crystal & case & theory & remark & highest occupied electronic level measured from that of the polar Pca2_1 film, with energies lined up at the anions [eV] & CBM relative to the polar Pca21 film's CBM, anion-aligned [eV] \\
\hline
tetragonal (P42/nmc) HfO$_2$ doped with 6.25 at.% Ti (cation basis) & clamped to the polar phase's (111) plane at +3% biaxial strain, in its own lowest orientation, one quasi-random Hf30Ti2O64 cell & HSE06 on r²SCAN+rVV10 geometries & not checked against measurements; the tetragonal cell is distorted, and is tetragonal only on average & -0.04 & 0.20 \\